Simulation summary

crystal & symmetry & system & theory & remark & result \\
\hline
ScGaN2 & R-3m & - & rev-vdW-DF2 & - & calculated minimum direct band gap 2.895 eV \\
AlNi$_2$Ga & Fm$\bar{3}$m, No. 225 & - & GGA-PBE & - & mean density of states in a window of roughly ±0.2 eV centred on E$_F$ 0.420 states/eV per atom; average electron speed at the Fermi level 7.226 10⁵ m/s \\
GeSnO$_4$ & Cmmm, No. 65 & - & GGA-PBEsol & doubtful & ε(0) 13.7 \\
Zn2SnGeO6 & R3 & +3% biaxial strain in the (10-10) plane & GGA-PBE & - & strain energy E$_s$ 17.39 meV/atom; average in-plane normal stress (+ tensile, − compressive) 8.479 GPa \\